Computed values

When Nb3CrAl2C2 in P3m1 is calculated with r²SCAN, the length of lattice vector a is 3.056 Å and the unit-cell edge length c is 13.54 Å.
We ran HISS+SOC on a (100) film of SrTiN2 (about 10 Å thick, with Hf for the outermost Ti) and found that its electron affinity (EA) is 1.2 eV.
We ran LDA on a neutral interstitial H atom (H(i)) in CoSe in P-3m1 (supercell of 36 atoms, under cobalt-rich conditions) (remark: doubtful: it includes the strain energy of another functional's geometry) and found that its formation enthalpy is 0.2 eV.
When Ag2CuAlTe4 in C2 is calculated with LDA, the electronic density of states near the Fermi level (within about 0.4 eV) is 0.565 states/eV per atom.
We ran vdW-DF3-opt1 on the (100) surface of MoPt2 in Immm (6.9 Å film) and found that its electron work function is 5.1 eV.
We ran vdW-DF3-opt1 on Ta2RhAl3 in P63/mmc and found that its electronic density of states near the Fermi level (within about 0.4 eV) is 0.605 states/eV per atom.
We ran PBEsol+U on YMn3Al4O12 in Im-3 (remark: not the ground state) and found that its calculated width of the largest electronic gap close to E_F is 2.579 eV and its calculated energy separation between the highest filled and lowest empty states is 2.579 eV.
We ran r²SCAN on MgGd3O in R-3m and found that its electronic density of states near the Fermi level (within about 0.4 eV) is 0.766 states/eV per atom and its highest spin moment of any atom is 7.132 μ_B.
When a neutral vacant Ti site (Va(Ti)) (site 1 of 3) in Ti3Ta2NbRu6 in P4mm (24 atoms/cell) is calculated with r²SCAN, the electronic density of states near the Fermi level (within about 0.4 eV) is 0.540 states/eV per atom.
We ran PBEsol on a neutral vacant In site (Va(In)) (site 2 of 2) in Au15AgIn4 in P4/mmm (40 atoms/cell) and found that its electronic density of states near the Fermi level (within about 0.4 eV) is 0.334 states/eV per atom.
We ran PBEsol on the (110) surface of MgZnTe2 in I-42d (11.1 Å film) and found that its VBM depth below vacuum is 5.5 eV.
When the (100) surface of Mg4PtCu in I422 (9.6 Å film) is calculated with optB88-vdW, the calculated electronic band gap is 0.0 eV.
When GaGeSe in R-3m is calculated with HSE06+D3(BJ), the calculated width of the largest electronic gap close to E_F is 1.032 eV and the calculated energy separation between the highest filled and lowest empty states is 1.032 eV.
When ZrAgPdSn in F-43m is calculated with HISS, the electronic density of states near the Fermi level (within about 0.4 eV) is 0.297 states/eV per atom.
We ran HSE06 on LaFeCoAsN in Cmc2_1 (remark: doubtful) and found that its net spin moment is 0.4 μB per atom.
We ran PET-OMat-S (machine-learned potential) on Mn7AsP3 in P-6m2 and found that its cell volume per atom is 12 A^3/atom.
When NbS2 in R3m is calculated with r2SCAN+D3(BJ), the cell volume per atom is 19 A^3/atom.
When a (10-10)-oriented ZrTiSn surface in P-62m (12.9 Å thick) is calculated with LDA, the electron work function is 3.6 eV.
We ran LDA on Cu substituting for Ni (next to 3 Co, 2 Fe and 7 Ni) in FeCo7Ni4 in Cm (1 in 12) and found that its electronic density of states near the Fermi level (within about 0.4 eV) is 1.218 states/eV per atom, its spin polarization around the Fermi energy is -45.50 %, its total spin magnetic moment of the cell is 47.32 μ_B and its highest spin moment of any atom is 2.473 μ_B.
When Zr3VN4 in Pm-3m is calculated with LDA (remark: not the ground state; doubtful: it includes the strain energy of another functional's geometry), the mixing energy relative to ZrN and VN in the Fm-3m structure is 110.1 meV/atom.
We ran r²SCAN on Ta2O5 in Pbam and found that its formation enthalpy is -3.0 eV per atom. In the lab, Ta2O5 (β, orthorhombic) shows a formation enthalpy of -2045.3 kJ/mol.
We ran HSE06 on a neutral interstitial H atom (H(i)) in Mg2CdZn2O5 in R-3m (40 atoms/cell) and found that its calculated width of the largest electronic gap close to E_F is 2.762 eV and its calculated energy separation between the highest filled and lowest empty states is 0.000 eV.
We ran PBEsol on Mg4ZrZn5 in P4/mmm (remark: doubtful) and found that its electronic density of states near the Fermi level (within about 0.2 eV) is 0.329 states/eV per atom.
We ran SevenNet-l3i5 (machine-learned potential) on Ga substituting for Cu (site 1 of 2) in Ba2Cu3O4Br2 in Fmmm (1 in 9) and found that its energy of substitution is -2.3 eV.
We ran HISS on a 2D sheet of Mo2ReSSe5 in Cm (2 layers thick) (remark: doubtful) and found that its electron work function is 4.1 eV.
We ran r²SCAN on a (111) film of Fr2PtI6 (about 13 Å thick (on the ordered crystal's own axes), with Rb for the outermost Fr) and found that its calculated smallest direct gap is 0.976 eV.
When a neutral Sc vacancy (14-fold site) in Sc3CoCu2 in Cmmm (24-atom cell) is calculated with r²SCAN, the electronic density of states near the Fermi level (within about 0.4 eV) is 0.741 states/eV per atom, the spin polarization around the Fermi energy is -6.32 %, the total spin magnetic moment of the cell is 0.793 μ_B and the highest spin moment of any atom is 1.395 μ_B.
When substitutional As on the Te site (As(Te)) in Mo3S3Se2Te in P3m1 (1/4 substitution) is calculated with r2SCAN+D3(BJ), the length of lattice vector a is 3.269 Å, the unit-cell edge length c is 19.04 Å, the ⟨d⟩ from the doped site to its 3 NNs is 2.553 Å and the change in cell volume per atom is -1.333 %.
When a neutral interstitial H atom (H(i)) in Hf3Ti2Se9Te in P3m1 (45-atom supercell, referenced to the pure elements) is calculated with HSE06+D3(BJ) (remark: doubtful: it includes the strain energy of another functional's geometry), the formation enthalpy is 0.9 eV.
We ran HISS on Hf3Au2CuAl3 in P-62m and found that its electronic density of states near the Fermi level (within about 0.2 eV) is 0.235 states/eV per atom.
We ran r²SCAN on substitutional Sb on the Ge site (Sb(Ge)) (4-fold site) in Ba2Au4ZnGe3 in P-4m2 (doped with 16.7% antimony) and found that its length of lattice vector a is 4.657 Å, its unit-cell edge length c is 10.66 Å, its ⟨d⟩ from the doped site to its 4 NNs is 2.801 Å and its change in cell volume per atom is 1.985 %.
We ran r2SCAN+SOC on substitutional I on the Te site (I(Te)) in chalcopyrite AgInTe2 (1/16 substitution) and found that its calculated width of the largest electronic gap close to E_F is 0.311 eV and its calculated energy separation between the highest filled and lowest empty states is 0.000 eV. In the lab, undoped AgInTe2 (chalcopyrite, I-42d) shows a band gap of 0.97 eV (300 K).